DFT results

A Be-on-C substitution (Be_C) in 4H-silicon carbide (4H polytype, charge -1, spin 1/2, on the quasi-cubic site of C, about Cs symmetry, nucleus: Si with 4 C at 1.89 to 1.91 Å, 3.15 Å from the atom with the most spin) was studied in r2SCAN on HSE06 geometries (remark: the isotropic part lacks core polarization), where its A_iso(²⁹Si) equals 3.33 MHz and its anisotropic ²⁹Si hyperfine constant b (A∥ = a + 2b) equals -1.53 MHz.
Au on Si's site next to Bi on Si's site in diamond cubic Si (space group Fd-3m) (charge -1, spin 1/2, about C1 symmetry, nucleus: Si with 4 Si at 2.36 to 2.37 Å, 3.81 Å from the atom with the most spin, mean of 2 alike) was studied in r2SCAN on HSE06 geometries (remark: the isotropic part lacks core polarization), where its A_iso(²⁹Si) equals -29.0 MHz and its anisotropic ²⁹Si hyperfine constant b (A∥ = a + 2b) equals -3.86 MHz.